Simulation summary

As measured, unstrained MgGeP2 (sphalerite, F-43m) has a density of 2.92 g/cm³ (298 K, X-ray). HSE06 predicts that tetragonal MgGeP2 (I-42d) ((100) in-plane biaxial strain of -2%) has a c-axis length of 10.40 Å, a calculated density of 3.059 g cm⁻³, a mean distance to the closest neighbouring atom of 2.367 Å, a shortest center-to-vertex distance in the P coordination polyhedron of 2.311 Å, a longest P bond length in the first coordination shell of 2.528 Å and an ε⊥ (normal to the (100) plane) of 1.918 %.

r2SCAN+D3(BJ) gives trigonal BTeF (P3m1) (remark: doubtful: two programs disagree under rev-vdW-DF2) a c-axis length of 5.225 Å.